Mg₃HgN₂O [P4/mmm]; HSE06; C33: 337.1 GPa; C44: 43.84 GPa; Poisson's ratio νH in the Hill approximation: 0.276; isotropic aggregate VP: 5.863 km s⁻¹; isotropic aggregate VS: 3.259 km s⁻¹; Debye temperature ΘD from the average sound velocity: 474.1 K